Calculations on a vanadium dopant on a Ga site in β-Ga2O3 [C2/m, No. 12] (charge +1, spin 1/2, on the Ga site with 6 O at a mean 2.00 Å, about Cs symmetry, nucleus: V with 6 O at 1.87 to 2.07 Å, part of the defect and with the most spin) with DFT-HSE06 (remark: transition-metal guests' couplings missed their lab check; the orbital term is left out, and may be large) yield a principal ⁵¹V hyperfine value (smallest in size) of 29.8 MHz, a principal ⁵¹V hyperfine value (middle in size) of -33.8 MHz, a principal ⁵¹V hyperfine value (largest in size) of -330 MHz and a core-polarization part of the isotropic ⁵¹V hyperfine coupling of -254 MHz.

With DFT-HSE06, we obtain for vanadium in an interstitial position in zinc-blende Si0.5Ge0.5 (an ordered alloy, charge +2, spin 3/2, about Td symmetry, nucleus: V with 4 Si at 2.51 Å and 6 Ge at 2.81 to 2.82 Å, part of the defect and with the most spin) (remark: transition-metal guests' couplings missed their lab check; the orbital term is left out, and may be large) a principal ⁵¹V hyperfine value (smallest in size) of -68.8 MHz, a principal ⁵¹V hyperfine value (middle in size) of -68.8 MHz, a principal ⁵¹V hyperfine value (largest in size) of -68.8 MHz and a core-polarization part of the isotropic ⁵¹V hyperfine coupling of -196 MHz.